Calculated properties

V5O6(BO3) [#36]; r2SCAN+U shifted to the HSE06 gap; calculated onset energy in excess of the band gap Eg: 0.03 eV; energy at which direct absorption first reaches 10 per micrometre: 2.74 eV; coefficient of direct absorption for 589 nm light: 0.00 per μm; ideal solar cell efficiency for a 0.5 μm thick absorber with direct absorption only: 9.5 %
elemental silicon [#17]; r2SCAN shifted to the HSE06 gap; calculated onset energy in excess of the band gap Eg: 0.52 eV; energy at which direct absorption first reaches 10 per micrometre: 2.64 eV; coefficient of direct absorption for 589 nm light: 4.1 per μm; ideal solar cell efficiency for a 0.5 μm thick absorber with direct absorption only: 16.4 %